crystal, space group, case, functional, remark, result
cubic hafnium(IV) nitride, -, -, "a model fitted to full electron-phonon transport (PBEsol, on bands fitted to HSE06's, with spin-orbit coupling)", -, "best power factor with electrons, as a mean over directions, by a model fitted to full matrix elements 21 μW/(cm K²)"
SrSnN2, R-3m, carriers: electrons, "a model fitted to full electron-phonon transport (PBEsol, on bands fitted to HSE06's)", -, "best power factor with electrons, as a mean over directions, by a model fitted to full matrix elements 7.4 μW/(cm K²)"
Cd2ZnSe2S, "Cmc21, no. 36", -, "a model fitted to full electron-phonon transport (PBEsol, on bands fitted to HSE06's)", -, "best power factor with electrons, as a mean over directions, by a model fitted to full matrix elements 4.9 μW/(cm K²)"
SmBi3O6, R3, -, "a model fitted to full electron-phonon transport (PBEsol, on bands fitted to HSE06's)", -, "best power factor with electrons, as a mean over directions, by a model fitted to full matrix elements 7.7 μW/(cm K²)"
CuHgZnAlS4, I-4, carriers: electrons, "a model fitted to full electron-phonon transport (PBEsol, on bands fitted to HSE06's)", -, "best power factor with electrons, as a mean over directions, by a model fitted to full matrix elements 4.7 μW/(cm K²)"
Cd2P2Se6, R-3, -, "a model fitted to full electron-phonon transport (PBEsol, on bands fitted to HSE06's)", -, "best power factor with electrons, as a mean over directions, by a model fitted to full matrix elements 7.0 μW/(cm K²)"
omeiite (OsAs2), -, carriers: electrons, "a model fitted to full electron-phonon transport (PBEsol, on bands fitted to HSE06's, with spin-orbit coupling)", -, "best power factor with electrons, as a mean over directions, by a model fitted to full matrix elements 15 μW/(cm K²)"
B3 beryllium telluride, -, carriers: both, "a model fitted to full electron-phonon transport (PBEsol, on bands fitted to HSE06's)", -, "best power factor with electrons, as a mean over directions, by a model fitted to full matrix elements 40 μW/(cm K²)"
AgI (silver(I) iodide), "P63mc, no. 186", -, "a model fitted to full electron-phonon transport (PBEsol, on bands fitted to HSE06's, with spin-orbit coupling)", -, "best power factor with electrons, as a mean over directions, by a model fitted to full matrix elements 4.7 μW/(cm K²)"
MgSnN2, I-42d, -, "a model fitted to full electron-phonon transport (PBEsol, on bands fitted to HSE06's)", -, "best power factor with electrons, as a mean over directions, by a model fitted to full matrix elements 13 μW/(cm K²)"
stannite CuZn2GaSe4, I-42m, carriers: electrons, "a model fitted to full electron-phonon transport (PBEsol, on bands fitted to HSE06's)", -, "best power factor with electrons, as a mean over directions, by a model fitted to full matrix elements 8.6 μW/(cm K²)"
indium gallium oxide In3GaO6, "R-3, no. 148", -, "a model fitted to full electron-phonon transport (PBEsol, on bands fitted to HSE06's)", -, "best power factor with electrons, as a mean over directions, by a model fitted to full matrix elements 5.5 μW/(cm K²)"
Ge5S6, "F-43m, no. 216", carriers: both, "a model fitted to full electron-phonon transport (PBEsol, on bands fitted to HSE06's)", -, "best power factor with electrons, as a mean over directions, by a model fitted to full matrix elements 4.9 μW/(cm K²)"
SiC (silicon carbide), "P42/mnm, no. 136", carriers: electrons, "a model fitted to full electron-phonon transport (PBEsol, on bands fitted to HSE06's)", -, "best power factor with electrons, as a mean over directions, by a model fitted to full matrix elements 71 μW/(cm K²)"
rhombohedral boron monosulfide, -, carriers: electrons, "a model fitted to full electron-phonon transport (PBEsol, on bands fitted to HSE06's)", not converged, "best power factor with electrons, as a mean over directions, by a model fitted to full matrix elements 86 μW/(cm K²)"
GeSi3C4, "P-4m2, no. 115", carriers: electrons, "a model fitted to full electron-phonon transport (PBEsol, on bands fitted to HSE06's, with spin-orbit coupling)", -, "best power factor with electrons, as a mean over directions, by a model fitted to full matrix elements 76 μW/(cm K²)"
tsumgallite (gallium oxyhydroxide), -, carriers: electrons, "a model fitted to full electron-phonon transport (PBEsol, on bands fitted to HSE06's)", -, "best power factor with electrons, as a mean over directions, by a model fitted to full matrix elements 4.2 μW/(cm K²)"
zinc antimonide ZnSb2, "Pna21, no. 33", carriers: electrons, "a model fitted to full electron-phonon transport (PBEsol, on bands fitted to HSE06's, with spin-orbit coupling)", not converged, "best power factor with electrons, as a mean over directions, by a model fitted to full matrix elements 33 μW/(cm K²)"
LiNbO3-type ZnSnO3, R3c, carriers: electrons, "a model fitted to full electron-phonon transport (PBEsol, on bands fitted to HSE06's)", -, "best power factor with electrons, as a mean over directions, by a model fitted to full matrix elements 3.3 μW/(cm K²)"
CuAlTe2 (copper aluminum telluride), "P-4m2, no. 115", carriers: electrons, "a model fitted to full electron-phonon transport (PBEsol, on bands fitted to HSE06's, with spin-orbit coupling)", -, "best power factor with electrons, as a mean over directions, by a model fitted to full matrix elements 31 μW/(cm K²)"
Al5AsP4, "I-4, no. 82", carriers: electrons, "a model fitted to full electron-phonon transport (PBEsol, on bands fitted to HSE06's)", -, "best power factor with electrons, as a mean over directions, by a model fitted to full matrix elements 38 μW/(cm K²)"
Ba2Sn4Te5Se, P-3m1, carriers: both, "a model fitted to full electron-phonon transport (PBEsol, on bands fitted to HSE06's, with spin-orbit coupling)", -, "best power factor with electrons, as a mean over directions, by a model fitted to full matrix elements 6.6 μW/(cm K²); best power factor with holes, as a mean over directions, by a model fitted to full matrix elements 7.2 μW/(cm K²)"
CuAu-ordered copper aluminum sulfide, -, carriers: electrons, "a model fitted to full electron-phonon transport (PBEsol, on bands fitted to HSE06's)", -, "best power factor with electrons, as a mean over directions, by a model fitted to full matrix elements 8.6 μW/(cm K²)"
yttrium silver selenide YAg3Se3, "R-3, no. 148", carriers: electrons, "a model fitted to full electron-phonon transport (PBEsol, on bands fitted to HSE06's)", -, "best power factor with electrons, as a mean over directions, by a model fitted to full matrix elements 4.9 μW/(cm K²)"
MgHgSi2P4, "I-4, no. 82", carriers: both, "a model fitted to full electron-phonon transport (PBEsol, on bands fitted to HSE06's, with spin-orbit coupling)", -, "best power factor with electrons, as a mean over directions, by a model fitted to full matrix elements 17 μW/(cm K²)"
beta-gallium(II) sulfide, -, -, "a model fitted to full electron-phonon transport (PBEsol, on bands fitted to HSE06's)", -, "best power factor with electrons, as a mean over directions, by a model fitted to full matrix elements 17 μW/(cm K²)"
Zn4SiO6, "I-4, no. 82", carriers: electrons, "a model fitted to full electron-phonon transport (PBEsol, on bands fitted to HSE06's)", -, "best power factor with electrons, as a mean over directions, by a model fitted to full matrix elements 2.5 μW/(cm K²)"
barium magnesium zinc phosphide BaMgZnP2, "P3m1, no. 156", carriers: electrons, "a model fitted to full electron-phonon transport (PBEsol, on bands fitted to HSE06's)", -, "best power factor with electrons, as a mean over directions, by a model fitted to full matrix elements 14 μW/(cm K²)"
Ba2AuBi, Fm-3m, carriers: electrons, "a model fitted to full electron-phonon transport (PBEsol, on bands fitted to HSE06's, with spin-orbit coupling)", -, "best power factor with electrons, as a mean over directions, by a model fitted to full matrix elements 92 μW/(cm K²)"